Within DFT (r2SCAN), LaSbSiO₆ (P312, No. 149) is found to have an energy of formation of -2.69 eV/atom.

Within DFT (r2SCAN), ordered La₂Hf₀.₅Ti₀.₅NbO₃N₃ (P1, No. 1) is found to have an energy of formation of -2.59 eV/atom.

LiCuSc₂O₂Se₂ (P4̄m2, No. 115) was studied in HSEsol, where its energy of formation equals -2.27 eV/atom.

Within DFT (r2SCAN), LuCu2ScS4 (P3m1) is found to have an energy of formation of -1.52 eV/atom.

Within DFT (r2SCAN), CaLa₃Te₄ (Pm3̄m, No. 221) is found to have an energy of formation of -1.83 eV/atom.

Within DFT (r2SCAN), Gd₂Y₂O₄TeF₂ (P2₁/c, No. 14) is found to have an energy of formation of -3.73 eV/atom.

Within DFT (PBEsol), Ca₅Sm₂Rh (R3̄m, No. 166) is found to have an energy of formation of -0.15 eV/atom.

InGa2N3 (Cc) was studied in r2SCANh, where its energy of formation equals -0.44 eV/atom.

MgScS2 (Fd-3m) was studied in r2SCAN+rVV10, where its energy of formation equals -1.84 eV/atom.

CrAlSi (I4mm, No. 107) was studied in DFT (r2SCAN), where its energy of formation equals -0.15 eV/atom.

Within r2SCAN+rVV10, KNaRuOsO₆ (P6₃mc, No. 186) is found to have an energy of formation of -1.44 eV/atom.

Y4N3 (R-3m) was studied in DFT (r2SCAN), where its energy of formation equals -1.66 eV/atom.

AgMn₄O₈ (Cm, No. 8) was studied in DFT (r2SCAN), where its energy of formation equals -1.84 eV/atom.

Within DFT (r2SCAN), CuSc₂InS₄ (R3m, No. 160) is found to have an energy of formation of -1.50 eV/atom.

GdAu₃O₆ (P6₃/mmc, No. 194) was studied in DFT (r2SCAN), where its energy of formation equals -0.99 eV/atom.

Within HSE06+D3, Cu₂Ge₂HI₃ (P3m1, No. 156) is found to have an energy of formation of -0.13 eV/atom.